Calculated properties

Crystal; Space group; Case; Theory; Remark; Formation energy [eV]
MgSn3O4; I4mm; neutral magnesium on the tin site (MgSn) (site 2 of 2), 32-site supercell, all Δμ = 0 relative to the elemental phases; r2SCAN+rVV10; doubtful: it includes the strain energy of another functional's geometry; -2.0
ordered ZnS0.5Se0.5; R3m; neutral vacancy on the sulfur sublattice (VS), 28-site supercell, all Δμ = 0 relative to the elemental phases; PBE; doubtful: it includes the strain energy of another functional's geometry; 3.3
ordered Mg0.375Cd0.625Se0.25Te0.75; R3m; neutral vacancy on the cadmium sublattice (VCd) (site 5 of 5), 48-site supercell, all Δμ = 0 relative to the elemental phases; r2SCAN+D3(BJ); doubtful: it includes the strain energy of another functional's geometry; 3.5
ordered Sc0.875In0.125N; C2/m; neutral vacancy on the nitrogen sublattice (VN) (site 3 of 3), 32-site supercell, all Δμ = 0 relative to the elemental phases; PBE; -; 2.5
ordered Sn0.5Ge0.5S0.5Se0.5; R3m; neutral interstitial tin (Sn_i), 28-site supercell, all Δμ = 0 relative to the elemental phases; r²SCAN; -; 2.5
C11b Hf2Cu; -; neutral interstitial oxygen atom (O_i), 27-atom host supercell, Cu-rich regime; LDA; -; -4.9
ordered W0.5Mo0.5Te2; P-6m2; neutral interstitial molybdenum (Mo_i), 24-site supercell, all Δμ = 0 relative to the elemental phases; PBEsol; doubtful: it includes the strain energy of another functional's geometry; 3.1
HfNbCN; P4/mmm; neutral vacancy on the nitrogen sublattice (VN), 32-site supercell, all Δμ = 0 relative to the elemental phases; PET-MAD-S 1.6 (machine-learned potential); -; 2.9
Y2O3; R-3c; neutral vacancy on the oxygen sublattice (VO), 30-atom host supercell, Y-rich regime; MACE-MPA-0 (machine-learned potential); -; 0.5
ordered Hg0.75Zn0.25Se0.5Te0.5; P1; neutral vacancy on the zinc sublattice (VZn), 32-site supercell, all Δμ = 0 relative to the elemental phases; PET-OMat-S (machine-learned potential); -; 1.8
Pt2Al3; P-3m1; neutral interstitial platinum (Pt_i), 30-atom host supercell, Al-rich regime; PBEsol; -; 2.1
ordered Hf0.5Zr0.5GeO4; I-4; neutral zirconium on the germanium site (ZrGe) (site 2 of 2), 24-site supercell, all Δμ = 0 relative to the elemental phases; MS2; doubtful: it includes the strain energy of another functional's geometry; -4.9
TiNb2TaC4; P2/m; neutral vacancy on the tantalum sublattice (VTa), 32-site supercell, all Δμ = 0 relative to the elemental phases; r²SCAN; -; 5.3
ordered Zr0.5Ti0.5Si2; F222; neutral titanium on the zirconium site (TiZr), 36-site supercell, all Δμ = 0 relative to the elemental phases; PBE; -; 0.0
CdNiO2; R-3m; neutral O interstitial, 32-atom cell, from the pure elements; PBEsol; -; 1.5
Mg5ZnO6; Cmmm; neutral vacancy on the oxygen sublattice (VO) (site 3 of 4), 24-site supercell, all Δμ = 0 relative to the elemental phases; PBE+D4; doubtful: it includes the strain energy of another functional's geometry; 5.6